DFT results

| Compound | Symmetry | System | Theory | Remark | Result |
|---|---|---|---|---|---|
| single W adatom on Mo(110) with Cr in a quarter of its top layer | - | - | DFT (PBEsol) | the same calculation in r2SCAN+rVV10 missed its lab check on metal adatoms; the added element's arrangement is assumed | adsorption energy relative to the free atom (negative = bound) -7.724 eV |
| W on the Sc site at the Σ11 (113)[1-10] symmetric tilt grain boundary in L1_2 Al3Sc | - | Γ = 1/1.11 atoms/nm² | DFT (PBEsol) | not checked against measurements | impurity segregation energy at the most favourable site with respect to a substitutional lattice site in bulk Al3Sc (negative = exothermic) -0.81 eV |
| IrAl | Pm-3m | interstitial Br, most stable site, Br taken from HBr with release of H2 | r2SCAN+rVV10 on rescaled r2SCAN geometries | not checked against measurements; the real crystal is probably full of vacancies, unlike this ideal one; the small cell strains the interstitial, raising its energy | heat of solution without zero-point correction 11.55 eV; solution energy including r2SCAN zero-point energy 11.57 eV |
| GaAs | - | Co_{i} center, charge +1, spin 1, about Td symmetry, nucleus: As with 4 Ga at 2.45 to 2.46 Å, 6.34 Å from the atom with the most spin, mean of 24 alike | r2SCAN on HSE06 geometries | - | ⁷⁵As nuclear quadrupole coupling constant 3.52 MHz; Voronoi spin population of the atom 0.002 electrons |
| O_i defect in amorphous Ga-Zn oxide, cation ratio Ga:Zn = 2:1 | - | at a site where it rests at charge 0 as a peroxide ion, with O bonded to Ga at 1.95 Å, Zn at 2.03 Å, Ga at 2.03 Å, and O bonded to Ga at 1.99 Å, Zn at 2.22 Å, Fermi level at the conduction band minimum, against ½O2 | hybrid DFT (HSE06) | a learned potential made the glass; not checked against measurements, and a related check on crystals missed; one site in one model; includes a lasting rearrangement of the glass | E_f (q = -2) -2.07 eV |
| GaP | - | Re_{Ga} center, spin state with total moment 1 μB for defect charge +1 and 0 μB for defect charge 0 | HISS | from an extrapolated curve; such barriers missed their lab check, and real ones can be far lower | height of the crossing point above the initial-state minimum in the configuration coordinate diagram, hole capture at q = 0 0.50 eV |
| the reaction Cu(acac)2* → Cu(acac)* + acac* on Al-terminated θ-CuAl2(001) precovered with 1.6 CH3CH(CH2)CH3 per nm² | - | 1.83 nm² cell, acac: acetylacetonate | rev-vdW-DF2 | this method missed its lab check on clean surfaces' barriers; the surface itself rearranges; counts from the reactant's rearranged layer; the clean surface's value is doubtful; it binds differently on the clean surface | ΔETS relative to the clean surface (gas-phase reference for both) -0.70 eV |
| AlAs | #216 | isotropic in-plane tensile strain, (110) orientation, out-of-plane lattice spacing optimized | DFT (PBEsol) | - | average in-plane true stress at 12% biaxial strain 12.2 GPa; average in-plane true stress at 14% biaxial strain 13.0 GPa; average in-plane true stress at 16% biaxial strain 13.4 GPa; average in-plane true stress at 18% biaxial strain 13.5 GPa; average in-plane true stress at 20% biaxial strain 13.4 GPa; average in-plane true stress at 22% biaxial strain 13.0 GPa |
| t-HfO2:Gd (P42/nmc) with 6.25% Gd on the cation sublattice and 1.56% charge-compensating V_O on the O sublattice | - | on a (001) polar-phase template at 0% epitaxial strain, in its own energetically favored orientation, one Hf30Gd2O63 quasirandom configuration | DFT (r2SCAN) | the same calculation in r2SCAN+rVV10 missed its lab check; the tetragonal cell is distorted, and is tetragonal only on average | ΔE vs. polar Pca21 film 39.3 meV per formula unit |
| a-In–Ga–Zn–O with cation ratio In:Ga:Zn = 1:3:2 | - | O atom (neighbours Ga at 1.80 Å (which has 4 O), Zn at 1.94 Å (4 O), Zn at 1.98 Å (4 O)), quenched, defect-free, sample ID 8 | DFT (r2SCAN) | not checked against measurements; a learned potential made the glass | initial-state O 1s core-level binding energy shift relative to the O average in the defect-free film -0.26 eV |
| α-Al2O3 | - | nearest-neighbor Ge_{Al}–Cl_{O} pair, charge +1, spin 1/2, about C1 symmetry, nucleus: Ge with 5 O at 1.83 to 2.21 Å and 1 Cl at 2.38 Å, part of the defect and with the most spin | PBEsol on HSE06 geometries | this charge is never the stable one; the isotropic part lacks core polarization | ⁷³Ge isotropic HF parameter a -1368 MHz; anisotropic ⁷³Ge hyperfine coupling constant b (A∥ = a + 2b) -1.63 MHz |
| 2H-WS2 | P63/mmc | C on S's site, net spin 0 μB at charge 0 and 1 μB at charge -1 | hybrid DFT (HSE06) | such values missed their lab check | FWHM at 0 K of the luminescence from electron capture by a centre of charge 0 0.14 eV; emission linewidth at 0 K for hole capture by the -1 charge state 0.12 eV |
| an antiparallel bilayer of CdCl2 on SnSe2 in AbC BaC stacking | - | sites lettered from the bottom, anions in capitals, strained to a common lattice | DFT (LDA) | not checked against measurements | Ev vs. top-surface vacuum level -6.000 eV; E_CBM − E_vac (top side) -5.338 eV |
| amorphous oxide of In and Zn in the atomic ratio 5:1 | - | In atom (neighbours O at 2.06, 2.06, 2.17 and 2.17 Å; H at 1.87 Å; nearest metal Zn at 3.07 Å; 1.87 Å from the defect) at interstitial H (charge -1; as H on metal; nearest metals In at 1.9 Å, In at 2.0 Å, In at 2.8 Å, Zn at 3.0 Å and In at 3.2 Å) | HSE06 on r2SCAN geometries | such values missed their lab check, which had only other elements; a learned potential made the glass; usually not the lowest form at this charge; includes a lasting rearrangement of the glass | ¹¹⁵In nuclear quadrupole coupling constant (C_Q) 358 MHz; η (EFG) 0.50 |
| Co | #225 | atomic hydrogen adsorbed on the (111) surface, H in a mid-terrace hcp site on unreconstructed vicinal (332), coordinated to 3 terrace Co, close-packed B-type steps (triangular microfacet), terrace width 11.3 Å, one H per 7.3 Å of step | RPBE on rescaled PBEsol geometries | - | μ(H) 0.0 Bohr magnetons |
| adsorbed MoO2Br2 on Si-terminated Mo3Si(110) carrying 11.8 pre-adsorbed O per nm² | - | in-plane cell area 1.35 nm² | rev-vdW-DF2 | the surface itself rearranges; the layer rearranges into a higher form than its reference, and a lower one may exist; the layer has a lower arrangement that the search missed | Bader charge on the adsorbate (net) -1.89 e; adsorption-induced work function change 0.01 eV; highest harmonic wavenumber of the adsorbate 681 1/cm |
| amorphous oxide of Ga and Zn in the atomic ratio 1:5 | - | Ga atom (bonded to 5 O at 1.86 to 2.01 Å), quenched, defect-free, sample ID 6 | r2SCAN with semicore states | such values missed their lab check; a learned potential made the glass | nuclear quadrupole coupling constant C_Q of ⁷¹Ga 3.4 MHz |
| ferromagnetic Ni(100) with one Ni atom at a depth of 3.4 Å replaced by Sn | - | - | BEEF-vdW on rescaled rev-vdW-DF2 geometries | the same calculation in rev-vdW-DF2 missed its lab check on pure metals | E_sub(Sn_Ni), references solid α-Sn and FM solid Ni -0.10 eV; energy of the impurity at this site relative to the same kind of site 5.2 Å deep (negative means more stable here) 0.01 eV |
| Zn diffusion along the coincidence interface of Ru(0001) with O-terminated α-quartz SiO2(0001) | - | near-coincidence 13:4 cell, rotated through 13.9°, SiO2 layer under -0.9% and -0.9% in-plane strain | RPBE | the same calculation in r2SCAN missed its lab check; an idealized interface; metastable, as the host can rebuild around the defect | Em(Zn_i) along [2-1-10], interstitial or interstitialcy 0.99 eV; Em(Zn_i) along [01-10], interstitial or interstitialcy 0.99 eV |
| atomic Cl adsorbed on Ni/Si-terminated NiSi(111) precovered with 1.9 dmap per nm² | - | 1.54 nm² cell, dmap: 1-dimethylamino-2-propoxide | optB88-vdW//rev-vdW-DF2 | the same calculation in rev-vdW-DF2 missed its lab check on clean surfaces; the layer has a lower arrangement that the search missed | adsorption energy E_ads (negative = bound) -3.85 eV |
| quartz (SiO2) | #154 | nearest-neighbor Zr_{Si}–Zr_{Si} pair, spin state with total moment 1 μB for defect charge +1 and 0 μB for defect charge 0 | hybrid DFT (HSE06) | it has rearranged away from the named sites; the pair isn't bound at some charges | (+/0) level relative to the valence band maximum 0.74 eV; (+/0) level's depth below the conduction band minimum 7.09 eV |
| uncharged 180° DW, SnS-type monolayer SiSe | - | wall seeded between two rows, two walls per 10 cells | DFT (LDA) | not checked against measurements; the walls overlap; the gap closes, so it's sensitive to the k-mesh; the wall may be at a saddle, and functionals differ widely | DW energy EDW (negative if the striped state is preferred) 58.61 meV/Å |
| TiSi2 | #63 | Ag_{i} center | PBEsol on r2SCAN geometries | not checked against measurements | dissolution energy of Ag, referenced to bulk Ag 4.59 eV |
| cubic In2O3 | - | nearest-neighbor N_{O}–Hf_{In} pair, most favourable atomic arrangement for each defect charge | DD-r2SCAN | not checked against measurements | V_rel (q = 0) 0.8 Å^3; lower bound over defect orientations of the formation energy change per unit tensile biaxial strain in the (001) plane, defect charge 0 -18 meV/%; largest (most positive or least negative) strain derivative of the formation energy among defect orientations, (001) biaxial tension, q = 0 -3 meV/%; strain derivative of the defect formation energy for uniaxial stress along [110] (tensile strain positive), charge state 0, minimum over defect orientations -14 meV/%; highest slope of formation energy vs. tensile strain among defect orientations, uniaxial stress along [110], charge 0 5 meV/% |
| WN | Pm-3m | Cl trapped at a vacancy of W, Cl next to 3 W and 7 N, host N displaced off the lattice sites, including the vacancy's formation, Cl taken from Cl2 gas, removed W referred to the pure element | RPBE on rescaled r2SCAN geometries | not checked against measurements | heat of solution without zero-point correction 3.42 eV; solution energy including r2SCAN zero-point energy 3.47 eV |
| clean monoclinic HfO2(001) slab | - | surface Hf atom (bonded to 5 O, and to F of the adsorbate; 0.9 Å below the adsorbate-free surface's top heavy atom; Hf-O 1.92 to 2.41 Å, Hf-adsorbate F 2.08 Å) beside reacted hexafluorobutadiene (split into C4F4 (on Hf and O) and 2 × F (on Hf)), coverage 0.95 × 10¹⁴ cm⁻² | r2SCAN on r2SCAN+rVV10 geometries | the surface is metastable, as it has a lower form; other products may be lower | net Bader charge of the hafnium atom in the ground state 2.61 e; Bader charge of Hf with the core hole (hole charge included) 2.76 e |
| a-In–Ga–Zn–O with cation ratio In:Ga:Zn = 3:2:1 | - | O atom (bonded to 1 In and 2 Ga; 3.14 Å from the defect) at an O vacancy holding one H (charge -1; as H on metal; the missing O was bonded to 1 In, 1 Ga and 1 Zn; nearest metals Zn at 1.9 Å, Ga at 1.9 Å, In at 2.2 Å, Ga at 3.2 Å and In at 3.7 Å) | LAK on r2SCAN geometries | such values missed their lab check; a learned potential made the glass; metals trap two of the electrons, and in HSE06 such forms are almost never as stable as charge +1 | ¹⁷O quadrupole coupling C_Q (eQV_zz/h) 4.67 MHz |
| the reaction 5 Mo(CO)6(g) + 3 SiH3CH3(g) → Mo5Si3(s) + 30 CO(g) + 3 H2(g) + 3 CH4(g) | - | - | optB88-vdW//rev-vdW-DF2 | this method missed its lab check, putting depositions too far uphill | reaction energy (electronic) 21.59 eV; free energy change of the reaction at 200 °C, 1 bar of each gas 1.56 eV; free energy change of the reaction at 300 °C, 1 bar of each gas -2.28 eV; free energy change of the reaction at 400 °C, 1 bar of each gas -6.07 eV |
| hydrogen interstitial (H_i) in a-In-Ga-Sn-O with In:Ga:Sn = 4:1:1 | - | - | HSE06 (relaxed in HSE06) | a learned potential made the glass; not checked against measurements; in r2SCAN it would probably ionise first at most sites | standard deviation over sites of the lowest single-hop migration barrier for H moving between metal atoms, charge state -1 0.40 eV |
| N2H4* decomposition to 2 NH2* on the (111) surface of rhodium already carrying 1.9 cyclopentadienyl (Cp) groups per square nanometer | - | in-plane cell area 1.57 nm² | harmonic transition-state theory on r2SCAN+rVV10//rev-vdW-DF2 | the same calculation in rev-vdW-DF2 missed its lab check on clean surfaces' barriers; the slab's lower magnetic state isn't used | 200 °C forward rate constant, log10(k/s⁻¹) 8.0; 300 °C forward rate constant, log10(k/s⁻¹) 8.8; 400 °C forward rate constant, log10(k/s⁻¹) 9.3; log10 of the reverse reaction rate per site in s⁻¹ at unit coverages and 300 °C -4.0 |
| gaseous Sc(OH)(OEt)2 | - | name: diethoxo(hydroxo)scandium | B2GP-PLYP-D3(BJ)//ωB97X-D3(BJ) | not checked against measurements | vertical ionisation energy (VIE) 9.71 eV; AIE 8.94 eV; adiabatic EA 0.22 eV; VDE (anion) 0.54 eV |
| cubic Y2O3 | #206 | nearest-neighbor O_{i}–H_{i} pair, charge +1, C1 symmetry, local vibrational mode: the 2nd highest of 4, a bend or wag of H across its bond to O | RPBE at r2SCAN's lattice | the structure may be metastable in r2SCAN | ω_harm 951 1/cm |